First-principles data

## Sr2O(O2) in I41/amd, #141
HSE06 results
ΔE_f: -2.22 eV/atom

## Ac2CoSi in P63/mmc
r2SCAN+rVV10 results
ΔE_f: -0.33 eV/atom

## YPd5Tl2 in I4/mmm
r2SCAN results
ΔE_f: -0.43 eV/atom

## Be2GaPN4 in P2, #3, non-spin-polarized
r2SCAN results
ΔE_f: -0.85 eV/atom

## Sn2Te3 in R-3m
PBEsol results
ΔE_f: -0.20 eV/atom

## SnNbO4 in Cmmm, #65
r2SCAN+rVV10 results
ΔE_f: -2.36 eV/atom

## Cs11La13N2Se3S20 in Pm, #6
r2SCAN results
ΔE_f: -2.10 eV/atom

## Pd3Pb3Bi4 in I4/m
r2SCAN+rVV10 results
ΔE_f: -0.19 eV/atom

## CuGaTeS in Cc, #9
HSE06 results
ΔE_f: -0.54 eV/atom

## RbKNaFeF6 in F-43m, #216
r2SCAN+U results
ΔE_f: -2.97 eV/atom

## α-LiAlSi2O6
r2SCAN results
ΔE_f: -3.03 eV/atom
observed: formation enthalpy = -730.1 kcal/mol (α spodumene, 298 K)

## LaVO3 in Pnma
r2SCAN results
ΔE_f: -3.29 eV/atom